Simulation summary

Q: What does HSE06 give for interstitial Cu diffusion in α-CaF2 (path: the lowest for long-range travel, charge +2) (remark: a rival form or path lies close; not checked against measurements)?
A: The migration volume (positive if pressure raises the barrier) is 12.6 Å³.

Task: estimate the PBEsol result for interstitial Zn diffusion in α-BeO (path: the lowest for long-range travel within one plane, charge 0) (remark: a rival form or path lies close; not checked against measurements).
Answer: migration volume (positive if pressure raises the barrier) 1.9 Å³, dE_m/dε for in-plane biaxial strain, (001) plane (ε > 0 in tension) 38 meV/%, minimum strain derivative of the migration barrier over orientations, uniaxial stress along [100] (tensile strain positive) -11 meV/% and maximum strain derivative of the migration barrier over orientations, uniaxial stress along [100] (tensile strain positive) 34 meV/%

Q: What does r2SCAN give for diffusion of Al-site Fe via Al vacancies in theta-Al2O3 (path: the lowest for long-range travel along one line, charge -3) (remark: a rival form or path lies close; not checked against measurements)?
A: The migration volume (positive if pressure raises the barrier) is -2.4 Å³.